Formula  Space group  System  Theory  Calculated min. direct gap [eV]
Rb2Li2AsBr  R3m  keeping the K2Li2AsBr lattice  HSEsol  0.955